DFT results

At the r²SCAN level, GaAlAs2 (P-4m2) with Si on 3.12% of the As sites (6.8×10²⁰ cm⁻³) (ordered alloy, periodic array of neutral dopants, at the undoped r2SCAN lattice) (remark: not checked against measurements) shows a SOC correction to E_V − E_F in a rigid-band model of the pristine host at equal hole density of 0.087 eV.
According to r²SCAN, Pmc21 MgZnO₂ doped with 2.6×10^21 cm^-3 In on Mg sites (12.5% substitution) (ordered alloy, periodically repeated neutral dopants, lattice constants fixed at the undoped r2SCAN values) (remark: not checked against measurements) has a spin-orbit-induced change in the band-filling energy E_F − E_c of the undoped host at equivalent rigid-band electron doping of -0.001 eV.
At the r²SCAN level, ZnO (P63mc) with Ce on 2.78% of the Zn sites (1.2×10²¹ cm⁻³) (periodic array of neutral dopants, at the undoped r2SCAN lattice, site symmetry m) (remark: not checked against measurements; another form is close in energy, and other methods may prefer it) shows a spin-orbit-induced change in the band-filling energy E_F − E_c of the undoped host at equivalent rigid-band electron doping of 0.001 eV.
At the r²SCAN level, InAlP₂:Zn (P-4m2, 12.5% of In sites, [Zn] = 1.4×10²¹ cm⁻³) (ordered alloy, periodically repeated neutral dopants, lattice constants fixed at the undoped r2SCAN values) (remark: not checked against measurements) shows a SOC correction to E_V − E_F in a rigid-band model of the pristine host at equal hole density of 0.026 eV.
At the r²SCAN level, GaSb (F-43m) with Ge replacing 3.12% of the Ga atoms (5.5×10²⁰ cm⁻³) (periodically repeated neutral impurities, r2SCAN+rVV10 lattice of the pure host) (remark: not checked against measurements) shows a spin-orbit-induced change in the band-filling energy E_F − E_c of the undoped host at equivalent rigid-band electron doping of -0.003 eV.